formula  space group  method  result  expt.
CdSe  Fm-3m, #225  rev-vdW-DF2  theoretical density 6.854 g/cm³; nearest-neighbor distance averaged over all atoms 2.851 Å; cell parameter a 5.703 Å; mean bond length between the Cd site and its 3 nearest neighbours 2.851 Å  CdSe (hexagonal, P63mc): density = 5.67 g/cm³
NbHfCN  P21/m, #11  DFT (r2SCAN)  theoretical density 10.70 g/cm³; nearest-neighbor distance averaged over all atoms 2.222 Å  -